Simulation summary

* Fe2CoPd2Ni3 in No. 12: GGA-PBE net magnetization 1.25 Bohr magnetons per atom